compound; space group; system; method; remark; vacancy-induced change in total magnetic moment [μ_B]
BaPt2SnBi; P21/m, no. 11; neutral Sn vacancy (V_Sn); r2SCAN+rVV10; -; 0.00
PrTh4N5; I4/m, no. 87; neutral N vacancy (V_N); r2SCAN; 4f moments left out; 0.00